polar o-phase (Pca21) HfO2 (110) film with 8 layers of metal ions and vacuum on both sides, polar axis ∥ c, 1 O removed and 1 NH put in instead at each surface of a 36 Å² cell by r²SCAN+rVV10 (remark: not checked against measurements) -> surface energy (mean of both faces, relative to the crystal and free NH3 and H2O at 0 K) 2.56 J/m², energy with respect to the bulk monoclinic (P21/c) phase and isolated NH3 and H2O molecules at 0 K 774.2 meV per cation, bulk energy of the parent phase with respect to monoclinic P21/c bulk 44.8 meV per cation, reaction energy relative to the bare film per O replaced by NH, with NH3 consumed and H2O released (negative if favorable) 1.114 eV
unsupported 5-cation-layer ZrO2 (111) slab cleaved from the monoclinic P21/c phase, H2O uptake: 4 per 49 Å² per face by one-shot HSE06 on r²SCAN+rVV10 orbitals and geometries (remark: the same calculation in r2SCAN+rVV10 missed its lab check) -> surface energy (mean of both faces, relative to the crystal and free H2O at 0 K) -0.07 J/m², adsorption energy per H2O relative to the bare film (negative if favorable) -1.012 eV
antipolar Pbca Hf0.5Zr0.5O2 (001) slab in vacuum (6 cation layers), layered order with alternate Hf and Zr planes, 10.0 × 5.2 × 5.1 Å reference cell for indices, -3% biaxial lattice strain, no surface passivation by r²SCAN on r²SCAN+rVV10 geometries (remark: not checked against measurements) -> surface energy (mean of both faces, relative to the equally strained crystal) 1.86 J/m², energy above the unstrained bulk P21/c phase 629.0 meV per cation, parent-crystal energy at the film's strain, referenced to the bulk monoclinic P21/c phase at zero strain 150.9 meV per cation, magnitude of the vacuum potential step across the slab 0.00 eV
6-cation-layer rutile (P42/mnm) TiO2(101) slab in vacuum, (2×1) surface cell, 2 × (O → NH) substitution per face per 50 Å² by LDA on r²SCAN+rVV10 geometries (remark: not checked against measurements) -> surface energy (mean of both faces, relative to the crystal and free NH3 and H2O at 0 K) 1.57 J/m², reaction energy relative to the bare film per O replaced by NH, with NH3 consumed and H2O released (negative if favorable) 0.327 eV